DFT results

- Σ9 (110) twist grain boundary in bcc Ta: DFT-PBEsol (remark: the same calculation in r2SCAN missed its lab check) E_GB 0.602 J/m^2
- Σ21 (4-21)[11-2] symmetric tilt grain boundary in rock-salt HfN: DFT-PBEsol (remark: not checked against measurements) E_GB 2.119 J/m^2
- the Σ41 (443)[1-10] symmetric tilt grain boundary in CsCl-type RhAl: DFT-PBEsol (remark: not checked against measurements; a lower structure may exist) E_GB 1.619 J/m^2
- Σ27 (115)[1-10] symmetric tilt grain boundary in rock-salt TiN: RPBE (remark: not checked against measurements) E_GB 1.950 J/m^2
- Σ3 (110)/(114)[1-10] asymmetric tilt grain boundary in fcc Au: RPBE (remark: the same calculation in r2SCAN missed its lab check; sensitive to the k-points) E_GB 0.158 J/m^2
- (31-43)-twin boundary in A3-structured Re: DFT-PBEsol (remark: the same calculation in r2SCAN missed its lab check) E_GB 1.808 J/m^2
- 113° (-1 0 2)/(0 2 -1) asymmetric grain boundary in MnP-type NiSi: DFT-PBEsol (remark: not checked against measurements) E_GB 1.24 J/m^2
- Σ7 (321)[-111] symmetric tilt grain boundary in fcc Cu: RPBE (remark: the same calculation in r2SCAN missed its lab check) E_GB 0.774 J/m^2
- C11b MoSi2 (338)[1-10] symmetric tilt grain boundary: DFT-PBEsol (remark: not checked against measurements) E_GB 2.324 J/m^2
- Σ25 (430)[001] symmetric tilt grain boundary in diamond-cubic Ge: DFT-PBEsol (remark: not checked against measurements; may depend on the cell's size) E_GB 0.458 J/m^2
- (111) twin in C54-type TiSi2, cell axes named in order of increasing length, a, b, c: DFT (r2SCAN) (remark: not checked against measurements) E_GB 0.913 J/m^2, excess volume divided by interface area, δV 0.11 Å
- the (112)[1-10] symmetric tilt grain boundary in rutile SnO2: hybrid DFT (HSE06) (remark: not checked against measurements) E_GB 1.488 J/m^2